Relaxed structures from a DFT study of a Ge vacancy near the interface of SiO2 on Si0.75Ge0.25(001) strained to Si

They can include metastable forms and reference structures, such as a clean host or a free molecule. Learned potentials proposed many of the starting structures, and made any amorphous part.

A periodic cell (Ge19H6O69Si113, charge +2), relaxed in HSE06:
207
Lattice="10.8886 0 0 0 10.8886 0 0.5327 0.1803 30.2467" pbc="T T T"
O 2.808 8.239 0.176
O 8.33 2.731 0.31
Si 4.442 4.138 0.641
Si 1.668 7.134 0.593
Si 3.94 9.338 0.631
Si 1.287 1.291 0.684
Si 9.148 9.138 0.728
Si 7.237 1.625 0.835
Si 7.477 7.391 0.765
Si 9.412 3.815 0.899
Si 2.853 5.429 1.873
Si 2.841 0.071 1.969
Si 0.093 8.222 1.955
Si 5.611 8.205 1.959
Si 8.27 5.56 2.058
Si 8.289 10.863 2.101
Si 0.072 2.628 2.168
Si 5.699 2.903 2.183
Si 4.215 6.814 3.239
Si 4.24 1.423 3.325
Si 1.511 4.092 3.316
Si 1.497 9.551 3.299
Si 9.726 6.821 3.37
Si 6.861 9.559 3.409
Si 9.598 1.325 3.483
Si 6.906 4.374 3.603
Si 2.877 2.757 4.68
Si 8.272 8.142 4.669
Si 2.889 8.156 4.686
Si 8.276 2.806 4.796
Ge 0.139 5.405 4.755
Ge 0.102 10.81 4.815
Ge 5.509 10.909 4.783
Ge 6.911 6.655 5.986
Ge 1.521 1.36 6.148
Ge 1.524 6.823 6.12
Si 4.169 9.49 6.131
Ge 6.95 1.383 6.16
Si 9.694 4.027 6.175
Si 9.591 9.441 6.173
Si 4.091 3.949 6.293
Si 5.524 8.074 7.427
Si 8.292 5.354 7.481
Si 2.871 5.48 7.548
Si 10.996 8.142 7.515
Si 2.851 10.842 7.523
Si 8.299 10.854 7.528
Si 0.134 2.686 7.551
Si 5.606 2.729 7.563
Si 9.623 6.78 8.833
Si 6.924 9.45 8.813
Si 9.637 1.338 8.907
Si 4.165 1.357 8.859
Si 1.522 4.02 8.877
Si 6.963 4.066 8.92
Si 4.218 6.815 8.921
Si 1.472 9.494 8.875
Ge 10.99 5.384 10.227
Si 8.287 8.13 10.195
Ge 5.535 10.85 10.209
Si 2.892 2.721 10.267
Si 8.307 2.709 10.289
Ge 5.578 5.419 10.296
Si 2.844 8.185 10.263
Ge 10.997 10.838 10.286
Ge 1.5 6.771 11.649
Si 9.589 9.446 11.621
Ge 1.532 1.35 11.668
Ge 6.887 1.368 11.673
Si 4.22 4.046 11.687
Si 9.659 4.039 11.683
Ge 6.979 6.816 11.692
Si 4.158 9.551 11.66
Si 11.04 2.704 13.028
Si 2.904 5.411 13.045
Si 10.927 8.086 12.989
Si 5.551 8.225 12.978
Si 8.222 10.789 12.966
Si 5.534 2.747 13.136
Si 8.34 5.412 13.076
Si 2.864 10.887 13.118
Si 9.603 1.27 14.216
Si 4.256 6.873 14.345
Si 1.418 9.416 14.293
Si 1.551 4.04 14.385
Si 6.871 9.508 14.414
Si 4.181 1.399 14.545
Si 6.974 4.111 14.471
Si 9.639 6.786 14.482
Si 10.888 10.739 15.561
Si 8.373 2.631 15.661
Si 2.803 8.144 15.678
Ge 11.088 5.396 15.784
Ge 5.772 5.731 15.809
Si 8.249 8.193 15.786
Si 3.015 2.955 15.923
Ge 5.574 10.898 15.89
O 1.045 0.873 16.29
Si 10.066 3.606 16.94
Si 7.297 1.155 17.127
Si 4.206 4.585 17.053
Si 1.81 6.559 17.098
Si 3.949 9.597 17.079
Si 9.404 9.736 17.061
Si 0.794 1.998 17.432
O 2.303 2.61 17.407
Ge 6.925 7.168 17.501
O 3.028 5.592 17.602
O 8.365 10.893 17.601
H 3.005 10.534 17.744
O 5.037 3.979 18.304
H 9.602 4 18.279
O 6.813 2.023 18.411
O 1.092 7.199 18.401
O 9.995 8.946 18.361
Si 5.321 8.569 18.62
O 11.183 1.243 18.762
Si 6.324 3.409 19.092
O 7.55 4.477 19.137
Si 10.632 7.673 19.147
O 9.587 6.424 19.178
Si 8.016 6.021 19.391
O 5.91 9.871 19.438
O 4.75 7.542 19.764
Si 10.922 1.268 20.358
O 5.836 3.119 20.581
O 11.051 8.17 20.62
O 9.338 1.214 20.735
O 0.682 2.633 20.887
Si 5.636 10.429 20.945
O 0.706 10.802 20.949
O 4.649 0.81 21.011
O 7.752 6.331 20.968
O 3.261 2.997 21.243
Si 4.566 7.689 21.376
Si 4.715 2.364 21.46
O 7.046 10.905 21.54
Si 10.938 9.464 21.585
O 1.597 4.988 21.656
O 3.049 7.28 21.735
Si 8.595 0.267 21.834
Si 1.786 3.369 21.797
O 4.933 9.22 21.768
O 9.359 9.732 21.832
O 5.54 6.71 22.199
Si 7.03 6.14 22.415
Si 2.332 6.098 22.571
O 6.985 4.588 22.884
O 5.223 2.555 22.984
O 0.783 9.183 22.983
O 8.724 0.95 23.284
O 1.523 2.83 23.294
O 3.469 5.283 23.383
O 7.733 6.998 23.598
O 1.338 6.728 23.669
Si 6.205 3.524 23.831
H 1.956 3.25 24.038
Si 0.67 8.105 24.172
O 10.031 7.801 24.516
Si 8.094 1.236 24.729
O 7.214 2.588 24.671
O 5.332 4.359 24.912
Si 3.934 5.153 24.908
Si 8.594 7.265 24.938
O 7.194 10.847 25.201
O 1.385 8.679 25.486
O 2.756 4.279 25.611
O 4.104 6.607 25.578
O 9.331 1.486 25.743
O 8.736 5.862 25.756
O 7.959 8.401 25.917
O 5.455 8.886 26.043
H 2.858 10.641 26.121
Si 6.909 9.601 26.195
O 0.782 2.708 26.396
Si 4.554 7.695 26.684
Si 2.157 9.47 26.654
Si 10.169 2.275 26.857
Si 2.041 3.593 26.875
O 9.392 3.658 27.228
Si 8.984 5.231 27.217
O 3.237 8.417 27.296
O 3.128 2.659 27.621
O 5.317 4.172 27.695
O 6.983 10.241 27.706
O 5.39 6.86 27.813
O 1.093 9.98 27.777
O 1.591 4.748 27.905
O 10.19 6.08 27.933
O 5.362 1.461 28.004
O 10.353 1.228 28.099
O 7.621 5.401 28.07
Si 4.584 2.847 28.276
Si 6.041 5.478 28.343
Si 6.171 0.274 28.749
Si 0.56 5.574 28.81
Si 11.026 10.804 28.772
O 9.918 9.79 29.414
O 1.421 6.753 29.521
H 7.729 7.293 29.59
O 5.149 10.196 29.567
O 7.142 1.032 29.801
O 4.462 3.132 29.881
H 2.383 2.421 29.972
O 10.84 4.612 29.953
O 5.802 5.39 29.962
O 0.959 0.369 30.097

A periodic cell (Ge19H6O69Si113, charge +1, net moment 1 μB), relaxed in HSE06:
207
Lattice="10.8886 0 0 0 10.8886 0 0.5327 0.1803 30.2467" pbc="T T T"
O 2.814 8.252 0.174
O 8.318 2.759 0.32
Si 1.671 7.151 0.603
Si 3.942 9.353 0.644
Si 1.295 1.309 0.701
Si 4.452 4.157 0.671
Si 9.15 9.16 0.744
Si 7.484 7.407 0.783
Si 7.226 1.663 0.874
Si 9.407 3.835 0.918
Si 2.842 5.435 1.883
Si 2.85 0.089 1.984
Si 0.103 8.243 1.96
Si 5.614 8.22 1.969
Si 8.28 5.579 2.079
Si 8.281 10.883 2.111
Si 0.065 2.637 2.177
Si 5.706 2.96 2.245
Si 4.198 6.837 3.238
Si 4.236 1.45 3.347
Si 1.518 4.08 3.33
Si 1.499 9.568 3.311
Si 9.746 6.841 3.374
Si 6.87 9.566 3.421
Si 9.595 1.333 3.498
Si 6.917 4.465 3.686
Si 2.88 2.766 4.721
Si 8.281 8.143 4.679
Si 2.877 8.162 4.699
Ge 5.512 0.03 4.787
Si 8.275 2.813 4.811
Ge 0.145 5.408 4.757
Ge 0.095 10.813 4.834
Ge 6.881 6.547 5.829
Ge 1.527 1.359 6.137
Si 4.197 4.068 6.147
Ge 1.533 6.809 6.139
Si 4.178 9.483 6.129
Ge 6.938 1.399 6.176
Si 9.702 4.026 6.182
Si 9.585 9.436 6.174
Si 5.538 8.013 7.362
Si 5.545 2.741 7.532
Si 2.874 5.415 7.525
Si 8.274 5.361 7.451
Si 10.991 8.131 7.513
Si 2.852 10.835 7.521
Si 8.285 10.847 7.525
Si 0.136 2.672 7.554
Si 4.178 1.352 8.844
Si 9.61 6.762 8.817
Si 6.904 9.414 8.777
Si 9.627 1.329 8.899
Si 1.513 4.025 8.871
Si 6.946 4.049 8.877
Si 4.205 6.789 8.873
Si 1.471 9.484 8.865
Si 2.882 2.706 10.249
Ge 10.972 5.366 10.217
Si 8.279 8.12 10.176
Si 2.846 8.165 10.237
Ge 5.52 10.821 10.185
Si 8.289 2.705 10.268
Ge 5.57 5.406 10.264
Ge 10.991 10.827 10.275
Ge 6.874 1.348 11.646
Ge 1.492 6.757 11.627
Si 9.58 9.435 11.605
Si 4.152 9.531 11.644
Ge 1.526 1.342 11.655
Si 4.213 4.035 11.663
Si 9.639 4.031 11.672
Ge 6.966 6.803 11.669
Si 11.028 2.693 13.012
Si 2.897 5.4 13.026
Si 10.922 8.076 12.972
Si 5.541 8.208 12.964
Si 8.214 10.78 12.95
Si 5.524 2.733 13.115
Si 8.323 5.401 13.063
Si 2.853 10.872 13.101
Si 9.595 1.259 14.204
Si 4.249 6.858 14.334
Si 1.408 9.406 14.283
Si 1.542 4.031 14.367
Si 6.86 9.498 14.397
Si 4.17 1.389 14.528
Si 6.959 4.1 14.456
Si 9.627 6.777 14.463
Si 8.361 2.621 15.645
Si 10.877 10.728 15.552
Si 2.795 8.132 15.667
Ge 11.079 5.39 15.766
Ge 5.757 5.716 15.804
Si 8.238 8.184 15.772
Si 3.004 2.948 15.906
Ge 5.566 10.891 15.875
O 1.03 0.852 16.302
Si 10.053 3.601 16.921
Si 4.192 4.574 17.046
Si 9.389 9.727 17.046
Si 7.288 1.149 17.114
Si 1.799 6.548 17.085
Si 3.941 9.588 17.066
Si 0.782 1.997 17.421
O 2.291 2.606 17.394
Ge 6.912 7.161 17.489
O 3.012 5.579 17.601
O 8.354 10.886 17.596
H 3 10.521 17.74
O 5.017 3.964 18.306
H 9.591 3.993 18.263
O 6.807 2.018 18.404
O 1.081 7.189 18.392
O 9.981 8.941 18.353
Si 5.313 8.563 18.611
O 11.178 1.266 18.77
Si 6.313 3.403 19.082
O 7.534 4.476 19.138
Si 10.621 7.667 19.133
O 9.575 6.418 19.177
Si 8.001 6.022 19.381
O 5.899 9.865 19.439
O 4.741 7.542 19.765
Si 10.917 1.271 20.36
O 5.833 3.112 20.577
O 11.041 8.165 20.608
O 9.332 1.214 20.741
O 0.677 2.625 20.918
Si 5.63 10.424 20.943
O 0.698 10.798 20.941
O 4.644 0.807 21.02
O 7.745 6.333 20.966
O 3.261 2.994 21.257
Si 4.561 7.688 21.375
Si 4.717 2.362 21.462
O 7.04 10.899 21.541
Si 10.93 9.458 21.572
O 1.596 4.982 21.675
O 3.044 7.277 21.741
Si 8.589 0.263 21.835
Si 1.788 3.364 21.816
O 4.925 9.219 21.772
O 9.353 9.728 21.829
O 5.536 6.712 22.203
Si 7.029 6.148 22.414
Si 2.33 6.098 22.584
O 6.987 4.596 22.885
O 5.231 2.557 22.985
O 0.779 9.179 22.971
O 8.718 0.941 23.287
O 1.535 2.829 23.317
O 3.467 5.289 23.399
O 7.729 7.006 23.601
O 1.329 6.73 23.675
Si 6.209 3.53 23.832
H 1.969 3.253 24.06
Si 0.665 8.113 24.17
O 10.024 7.817 24.516
Si 8.102 1.245 24.736
O 7.223 2.597 24.668
O 5.336 4.361 24.914
Si 3.944 5.165 24.923
Si 8.588 7.279 24.944
O 7.201 10.864 25.224
O 1.386 8.694 25.476
O 2.766 4.3 25.635
O 4.132 6.623 25.579
O 9.35 1.506 25.732
O 8.735 5.877 25.761
O 7.955 8.416 25.924
O 5.457 8.911 26.074
H 2.863 10.644 26.125
Si 6.914 9.622 26.224
O 0.793 2.726 26.409
Si 4.559 7.708 26.699
Si 2.152 9.476 26.656
Si 10.177 2.29 26.862
Si 2.049 3.611 26.9
O 9.392 3.671 27.222
Si 8.987 5.246 27.224
O 3.227 8.416 27.293
O 3.136 2.677 27.643
O 5.319 4.19 27.707
O 6.997 10.267 27.729
O 5.392 6.873 27.827
O 1.081 9.989 27.765
O 1.593 4.763 27.923
O 10.196 6.093 27.931
O 5.367 1.476 28.008
O 10.351 1.238 28.095
O 7.623 5.416 28.073
Si 4.595 2.863 28.299
Si 6.045 5.492 28.363
Si 6.173 0.298 28.776
Si 0.559 5.59 28.828
Si 11.031 10.819 28.778
O 9.926 9.812 29.425
O 1.419 6.771 29.527
H 7.745 7.309 29.605
O 5.148 10.208 29.571
O 7.118 1.072 29.836
O 4.49 3.143 29.901
H 2.398 2.453 30.007
O 10.827 4.628 29.957
O 5.811 5.405 29.977
O 0.991 0.394 30.075

A periodic cell (Ge19H6O69Si113), relaxed in HSE06:
207
Lattice="10.8886 0 0 0 10.8886 0 0.5327 0.1803 30.2467" pbc="T T T"
O 2.78 8.242 0.191
O 8.377 2.655 0.316
Si 4.398 4.083 0.596
Si 1.67 7.103 0.632
Si 7.501 7.415 0.735
Si 3.938 9.321 0.662
Si 1.303 1.29 0.76
Si 7.254 1.559 0.817
Si 9.181 9.134 0.772
Si 9.439 3.772 0.898
Si 2.868 5.411 1.845
Si 5.6 8.158 1.93
Si 2.841 0.048 2.028
Si 8.264 5.538 1.975
Si 0.087 8.185 2.015
Si 5.681 2.814 2.069
Si 0.077 2.621 2.234
Si 8.279 10.826 2.154
Si 4.47 6.531 3.233
Si 1.563 4.097 3.346
Si 4.238 1.451 3.359
Si 6.702 4.449 3.39
Si 9.646 6.783 3.403
Si 1.528 9.492 3.36
Si 6.828 9.489 3.436
Si 9.543 1.357 3.531
Si 3.012 8.029 4.646
Si 3.067 2.949 4.76
Si 8.146 2.918 4.755
Ge 0.14 5.408 4.763
Si 8.105 7.987 4.762
Ge 0.109 10.827 4.839
Ge 5.508 10.905 4.796
Ge 1.592 1.462 6.115
Ge 1.562 6.819 6.127
Si 4.166 9.466 6.136
Ge 6.924 1.432 6.169
Si 9.631 4.061 6.166
Si 4.535 4.411 6.214
Ge 6.578 6.434 6.173
Si 9.533 9.399 6.154
Si 11.014 2.72 7.523
Si 8.268 5.385 7.541
Si 5.511 8.132 7.534
Si 10.999 8.152 7.5
Si 2.847 10.869 7.502
Si 8.294 10.876 7.515
Si 5.582 2.796 7.573
Si 2.916 5.478 7.562
Si 4.177 1.393 8.838
Si 9.632 6.796 8.845
Si 9.645 1.357 8.891
Si 1.528 4.058 8.855
Si 1.467 9.52 8.861
Si 6.92 9.505 8.85
Si 6.986 4.044 8.964
Si 4.172 6.861 8.973
Ge 11.001 5.401 10.226
Si 8.295 8.161 10.201
Ge 5.525 10.901 10.222
Si 2.876 2.733 10.251
Si 8.328 2.707 10.319
Ge 5.574 5.435 10.292
Si 2.815 8.227 10.298
Ge 10.993 10.855 10.279
Si 9.591 9.468 11.63
Ge 1.531 1.367 11.664
Ge 6.886 1.384 11.695
Si 4.211 4.06 11.678
Si 9.675 4.061 11.689
Ge 1.486 6.789 11.665
Ge 6.977 6.834 11.686
Si 4.159 9.588 11.669
Si 11.045 2.719 13.034
Si 2.903 5.427 13.046
Si 10.92 8.104 13.002
Si 5.548 8.242 12.974
Si 8.221 10.803 12.981
Si 5.527 2.771 13.14
Si 8.339 5.428 13.074
Si 2.857 10.911 13.126
Si 9.606 1.287 14.225
Si 4.256 6.889 14.343
Si 1.415 9.434 14.299
Si 1.554 4.054 14.391
Si 6.868 9.517 14.418
Si 6.971 4.129 14.47
Si 9.632 6.8 14.486
Si 4.175 1.42 14.552
Si 10.886 10.751 15.567
Si 8.367 2.647 15.665
Si 2.8 8.157 15.681
Ge 11.086 5.411 15.786
Ge 5.764 5.741 15.81
Si 8.247 8.204 15.793
Si 3.011 2.972 15.933
Ge 5.571 10.912 15.889
O 1.048 0.87 16.315
Si 10.063 3.62 16.941
Si 7.294 1.165 17.124
Si 4.2 4.603 17.055
Si 1.807 6.572 17.098
Si 3.952 9.605 17.081
Si 9.399 9.749 17.062
Si 0.79 2.013 17.432
O 2.297 2.625 17.423
Ge 6.923 7.17 17.495
O 3.024 5.609 17.62
O 8.363 10.908 17.615
H 3.019 10.53 17.778
O 5.026 3.993 18.316
H 9.617 4.003 18.291
O 6.803 2.027 18.418
O 1.089 7.211 18.409
O 9.986 8.961 18.374
Si 5.329 8.566 18.609
O 11.177 1.262 18.772
Si 6.315 3.415 19.087
O 7.545 4.478 19.148
Si 10.625 7.682 19.143
O 9.581 6.431 19.188
Si 8.006 6.028 19.382
O 5.92 9.862 19.446
O 4.757 7.544 19.765
Si 10.908 1.273 20.359
O 5.823 3.12 20.579
O 11.043 8.172 20.624
O 9.324 1.215 20.74
O 0.661 2.634 20.908
Si 5.632 10.425 20.941
O 4.638 0.804 20.999
O 7.746 6.326 20.969
O 0.691 10.808 20.955
O 3.246 2.986 21.244
Si 4.705 2.357 21.449
Si 4.57 7.689 21.371
O 1.589 4.992 21.638
Si 10.928 9.465 21.585
O 7.033 10.91 21.552
O 3.048 7.284 21.724
Si 8.585 0.267 21.838
Si 1.776 3.374 21.799
O 4.929 9.221 21.773
O 9.347 9.731 21.833
O 5.538 6.71 22.204
Si 7.025 6.127 22.412
Si 2.328 6.101 22.554
O 6.973 4.571 22.873
O 5.215 2.534 22.975
O 0.776 9.188 22.984
O 8.719 0.944 23.288
O 1.516 2.854 23.302
O 3.463 5.273 23.352
O 7.735 6.968 23.601
O 1.336 6.73 23.653
Si 6.193 3.506 23.822
H 1.939 3.283 24.049
Si 0.668 8.104 24.17
O 10.027 7.793 24.497
Si 8.086 1.22 24.738
O 7.199 2.57 24.665
O 5.311 4.346 24.887
Si 3.915 5.143 24.884
Si 8.599 7.243 24.94
O 7.191 10.826 25.198
O 4.084 6.6 25.541
O 1.379 8.672 25.484
O 2.722 4.279 25.568
O 9.326 1.473 25.74
O 8.764 5.845 25.755
O 7.956 8.381 25.905
O 5.448 8.853 25.997
H 2.862 10.619 26.113
Si 6.895 9.572 26.189
O 0.769 2.709 26.381
Si 4.55 7.67 26.661
Si 2.156 9.457 26.662
Si 10.168 2.258 26.863
Si 2.041 3.582 26.855
O 9.375 3.633 27.216
Si 8.997 5.212 27.226
O 3.239 8.394 27.278
O 3.15 2.622 27.523
O 5.341 4.136 27.63
O 6.951 10.181 27.698
O 5.391 6.821 27.764
O 1.097 9.972 27.774
O 1.628 4.739 27.891
O 10.214 6.038 27.934
O 5.385 1.427 27.96
O 7.623 5.392 28.05
O 10.365 1.207 28.085
Si 4.596 2.812 28.211
Si 6.039 5.44 28.318
Si 6.164 0.239 28.751
Si 0.585 5.534 28.828
Si 11.055 10.806 28.798
O 1.407 6.727 29.544
H 7.759 7.362 29.546
O 9.958 9.804 29.452
O 5.115 10.206 29.574
O 7.197 0.975 29.745
O 4.424 3.108 29.79
O 10.873 4.509 29.91
O 5.776 5.343 29.918
O 1.021 0.405 30.072
H 2.407 2.46 30.093

A periodic cell (Ge19H6O69Si113, charge -1, net moment 1 μB), relaxed in HSE06:
207
Lattice="10.8886 0 0 0 10.8886 0 0.5327 0.1803 30.2467" pbc="T T T"
O 2.805 8.236 0.143
O 8.24 2.802 0.385
Si 1.659 7.133 0.585
Si 3.914 9.37 0.615
Si 1.262 1.357 0.726
Si 4.464 4.112 0.727
Si 9.142 9.154 0.776
Si 7.501 7.388 0.854
Si 7.165 1.704 0.984
Si 9.209 3.934 1.096
Si 2.819 5.432 1.811
Si 5.575 8.242 1.89
Si 2.802 0.067 1.967
Si 0.09 8.194 1.968
Si 8.272 10.882 2.126
Si 10.888 2.685 2.169
Si 5.699 3.023 2.425
Si 7.973 5.583 2.368
Si 4.342 6.672 3.172
Si 4.207 1.414 3.313
Si 1.531 4.071 3.3
Si 1.541 9.479 3.316
Si 9.687 6.809 3.383
Si 6.865 9.527 3.405
Si 9.653 1.267 3.505
Si 5.963 5.098 4.042
Si 2.976 8.064 4.609
Si 2.9 2.753 4.699
Ge 0.155 5.399 4.728
Si 8.318 8.178 4.713
Si 8.324 2.68 4.787
Ge 0.189 10.767 4.804
Ge 5.504 10.89 4.756
Si 4.429 4.106 5.874
Ge 6.925 6.617 5.879
Ge 1.558 1.363 6.118
Si 9.689 4.014 6.128
Ge 1.598 6.779 6.085
Si 4.197 9.432 6.096
Ge 6.958 1.338 6.159
Si 9.652 9.45 6.163
Si 5.569 2.747 7.445
Si 3.022 5.371 7.376
Si 8.317 5.394 7.424
Si 5.605 8.048 7.377
Si 0.159 2.683 7.512
Si 0.168 8.107 7.475
Si 2.887 10.819 7.479
Si 8.336 10.831 7.523
Si 4.232 1.35 8.785
Si 1.613 4.03 8.772
Si 6.983 4.039 8.817
Si 9.68 6.739 8.795
Si 4.246 6.775 8.818
Si 6.951 9.421 8.788
Si 1.513 9.472 8.834
Si 9.665 1.339 8.875
Si 2.924 2.691 10.193
Si 8.32 2.712 10.234
Ge 0.179 5.354 10.161
Ge 5.607 5.391 10.213
Si 2.889 8.146 10.198
Si 8.334 8.101 10.152
Ge 5.568 10.84 10.162
Ge 11.025 10.817 10.239
Ge 1.567 1.335 11.611
Ge 6.915 1.355 11.63
Si 4.249 4.024 11.621
Si 9.699 4.031 11.618
Ge 1.538 6.751 11.605
Ge 7.002 6.784 11.632
Si 9.618 9.426 11.579
Si 4.195 9.526 11.602
Si 10.957 8.069 12.949
Si 5.575 8.196 12.928
Si 8.252 10.772 12.929
Si 11.063 2.682 12.973
Si 2.941 5.388 12.998
Si 8.368 5.389 13.023
Si 5.553 2.732 13.091
Si 2.888 10.861 13.064
Si 9.636 1.252 14.182
Si 1.574 4.02 14.334
Si 4.282 6.851 14.309
Si 1.439 9.405 14.259
Si 6.996 4.094 14.424
Si 9.651 6.77 14.437
Si 6.889 9.485 14.37
Si 4.196 1.381 14.501
Si 10.899 10.712 15.535
Si 8.385 2.608 15.619
Si 2.816 8.119 15.645
Ge 11.108 5.379 15.732
Ge 5.784 5.7 15.782
Si 8.246 8.16 15.762
Ge 5.593 10.879 15.85
Si 3.023 2.935 15.884
O 1.035 0.81 16.346
Si 10.071 3.599 16.891
Si 4.213 4.562 17.019
Si 3.965 9.575 17.04
Si 9.4 9.706 17.017
Si 7.312 1.137 17.092
Si 1.815 6.534 17.066
Si 0.793 1.998 17.415
O 2.304 2.598 17.377
Ge 6.915 7.139 17.492
O 3.036 5.57 17.587
O 8.38 10.876 17.585
H 3.03 10.506 17.727
H 9.61 4.002 18.232
O 5.033 3.953 18.291
O 9.996 8.923 18.334
O 6.827 2.003 18.392
O 1.084 7.154 18.385
Si 5.304 8.536 18.602
O 11.189 1.315 18.794
Si 6.322 3.383 19.068
Si 10.628 7.653 19.119
O 7.546 4.454 19.157
O 9.573 6.412 19.207
Si 7.997 6.008 19.398
O 5.892 9.833 19.442
O 4.699 7.535 19.768
Si 10.908 1.28 20.375
O 5.825 3.087 20.562
O 11.049 8.166 20.594
O 9.322 1.215 20.749
Si 5.614 10.403 20.935
O 0.685 10.797 20.937
O 4.628 0.788 21.007
O 0.665 2.614 20.983
O 7.734 6.295 20.993
O 3.253 2.98 21.268
Si 4.534 7.675 21.378
Si 4.712 2.342 21.454
O 7.024 10.886 21.529
Si 10.919 9.453 21.561
O 1.595 4.962 21.732
Si 8.571 0.255 21.831
O 3.028 7.255 21.78
O 4.904 9.206 21.774
O 9.338 9.72 21.808
Si 1.793 3.346 21.862
O 5.51 6.696 22.197
Si 7.002 6.139 22.439
Si 2.306 6.093 22.642
O 6.927 4.6 22.946
O 5.224 2.526 22.976
O 0.756 9.184 22.967
O 8.682 0.924 23.285
O 1.573 2.796 23.363
O 3.408 5.294 23.508
O 7.693 7.02 23.613
O 1.266 6.738 23.683
Si 6.156 3.504 23.869
H 1.898 3.272 24.127
Si 0.625 8.132 24.181
O 9.978 7.859 24.512
Si 8.091 1.235 24.748
O 7.195 2.578 24.68
O 5.238 4.269 24.958
Si 3.906 5.173 25.033
Si 8.557 7.289 24.962
O 7.209 10.854 25.257
O 1.365 8.707 25.472
O 4.223 6.639 25.612
O 9.368 1.518 25.692
O 8.723 5.872 25.74
O 2.688 4.449 25.828
O 7.93 8.411 25.959
H 2.866 10.623 26.133
O 5.454 8.948 26.167
Si 6.92 9.64 26.3
O 0.791 2.722 26.427
Si 2.133 9.473 26.672
Si 4.569 7.722 26.77
Si 10.166 2.285 26.861
Si 2.006 3.606 27.034
O 9.357 3.657 27.194
Si 8.971 5.237 27.212
O 3.192 8.392 27.294
O 3.157 2.664 27.656
O 5.282 4.232 27.72
O 1.051 10.002 27.75
O 7.037 10.307 27.784
O 10.206 6.064 27.875
O 5.38 6.895 27.91
O 5.431 1.515 27.968
O 7.603 5.423 28.04
O 10.301 1.219 28.074
O 1.446 4.562 28.195
Si 4.62 2.869 28.315
Si 6.041 5.497 28.419
Si 6.167 0.337 28.82
Si 11.012 10.825 28.791
Si 11.34 5.598 28.944
O 9.935 9.808 29.444
O 1.388 6.796 29.481
O 5.075 10.25 29.511
H 7.867 7.194 29.677
O 7.048 1.105 29.929
O 4.553 3.099 29.915
O 1.002 0.461 30.026
O 5.852 5.353 30.019
H 2.427 2.496 30.063
O 10.543 4.906 30.151
